First-principles data

r2SCAN gives the RhAu8(001) surface (I4/mmm, No. 139) (8.1 Å thick layer) a near-Fermi-level density of states (DOS, window half-width ≈ 0.2 eV) of 0.527 states/eV per atom.

r2SCAN gives Pt8Sn (I4/mmm, No. 139) a calculated band gap Eg of 0.0 eV.

PBEsol gives the ScGeO(100) surface (P4/nmm, No. 129) (3.7 Å thick layer) a surface energy γ of 1.0 J/m2.

r²SCAN+D3(BJ) gives the Ru5Rh(10-10) surface (R32, No. 155) (6.7 Å thick layer) a near-Fermi-level density of states (DOS, window half-width ≈ 0.2 eV) of 1.298 states/eV per atom.

MS-PBEl predicts that Si-site As in Ti2RhSi2 (P4/mbm, No. 127) (1 of 12 replaced) (remark: doubtful: it includes the strain energy of another functional's geometry) has an energy of substitution of 0.2 eV.

r²SCAN+SOC gives S-site I (5-fold site) in SrCuInS3 (Cmcm, No. 63) (1 of 18 replaced) (remark: doubtful: it includes the strain energy of another functional's geometry) an energy of substitution of 1.1 eV.

rVV10 predicts that FeNb2S6 (Cm) has a B0 of 51 GPa.

r2SCAN gives Li-site Mg (site 1 of 3) in lithium platinate (C2/m, No. 12) (1 of 12 replaced) an energy of substitution of 0.0 eV.

PET-OMAD-S (machine-learned potential) predicts that ordered ScTe0.5Se0.5 (R-3m, No. 166) has an E_f of -1.5 eV atom⁻¹.

r²SCAN+rVV10 gives Zr2TiPdTe8 (Pm, No. 6) a near-Fermi-level density of states (DOS, window half-width ≈ 0.4 eV) of 0.435 states/eV per atom.

r2SCAN gives Cs2InCl5 (I4mm, No. 107) a calculated max. energy gap near EF of 4.114 eV and a calculated HOMO-LUMO energy gap ΔEHL of 4.114 eV.

r²SCAN+rVV10+SOC gives the ScPtAgZn(110) surface (F-43m, No. 216) (4.5 Å thick layer) a near-Fermi-level density of states (DOS, window half-width ≈ 0.2 eV) of 0.638 states/eV per atom.